Computed values

crystal	space group	system	method	remark	result
orthorhombic Ga2Al3As4Sb(0 1 0) surface	Imm2, #44	4.1 Å thick film	HSE	-	surface energy per unit area 0.6 J/m²
rhombohedral CrAlF6	R-3, #148	lead incorporated on the aluminum sublattice (Pb_Al), substitution level 1/4	r²SCAN	-	net spin magnetic moment per cell 11 μB; largest local magnetic moment (spin contribution) 2.550 μB
D1a MoNi4(1 0 1) surface	-	11.9 Å thick film	rev-vdW-DF2	doubtful: it includes the strain energy of another functional's geometry	surface energy per unit area 3.0 J/m²
cubic Zr3TiO	Pm-3m, #221	neutral titanium monovacancy (V_Ti), cell size N_atoms = 35	SG4	-	N(E) within ~0.4 eV of EF 0.961 states/eV per atom
monoclinic HfTi2SiO8	P2, #3	neutral titanium monovacancy (V_Ti) (site 2 of 2), cell size N_atoms = 24	DD-r²SCANH	doubtful	computed largest gap near EF 2.286 eV
monoclinic YScGe2O7	C2, #5	neutral germanium monovacancy (V_Ge), cell size N_atoms = 33	HSE	-	average displacement of first-nearest-neighbor atoms away from the defect site 0.218 Å; largest atomic shift in the host crystal 0.525 Å
cubic UGa3	Pm-3m, #221	lead incorporated on the gallium sublattice (Pb_Ga), substitution level 1/24	HSE	-	N(E) within ~0.4 eV of EF 0.346 states/eV per atom; net spin magnetic moment per cell 0.000 μB; largest local magnetic moment (spin contribution) 2.312 μB
rhombohedral KZn4P3(11-20) surface	R-3m, #166	10.0 Å thick film	sX-LDA	-	computed minimum vertical band gap 1.190 eV
Heusler MnCo2Si	-	palladium incorporated on the silicon sublattice (Pd_Si), substitution level 1/8	GGA-PBEsol	-	N(E) within ~0.4 eV of EF 0.531 states/eV per atom; spin polarisation of the electronic states near the Fermi level 48.13 %; net spin magnetic moment per cell 36.21 μB; largest local magnetic moment (spin contribution) 2.898 μB
monoclinic ZnGa4Al5	P2/m, #10	-	PET-OMat-S (machine-learned potential)	-	lowest optical phonon frequency at Γ (imaginary shown as negative) 11.66 cm⁻¹
tetragonal ZrTi3Fe4	P4/mmm, #123	neutral iron monovacancy (V_Fe), cell size N_atoms = 32	r²SCAN+rVV10	-	N(E) within ~0.4 eV of EF 0.338 states/eV per atom
tetragonal VMoNi12Ga2	I4/mmm, #139	-	r²SCAN	-	mass density 9.226 g cm⁻³; mean nearest-neighbor separation 2.488 Å; unit cell dimension a 5.020 Å; cell length c 14.15 Å; Ga–neighbour distance averaged over the 12 closest atoms 2.519 Å